Simulation summary

clean Pt(111) surface, full inhibitor layer of acetic acid (bound by AcOH → C2H3O2* + ½ H2), 1.67 nm² supercell, coverage of 7.2 molecules/nm² by r2SCAN+rVV10 → mean O-Pt bond length to the surface 2.10 Å, mean charge of a molecule's largest adsorbed fragment from Bader analysis -0.46 e, μ_cell(inhibited) − μ_cell(uninhibited), positive for the positive end outward 2.46 e Å